r2SCAN predicts that Ag1 Cs1 I2(001) surface in Cmcm has an ionization energy of 5.61 eV.
r2SCAN+rVV10 predicts that Hg1 In1 Sb1 Te1(110) surface in Cmmm has an ionization energy of 4.90 eV.
r2SCAN predicts that Ba4 Ir2 O12 Ti1(0001) surface in R3̄m has an ionization energy of 4.93 eV.
r2SCAN gives the (10-1) surface of Tl2RaGeTe4 in P21/c an ionization energy of 5.16 eV.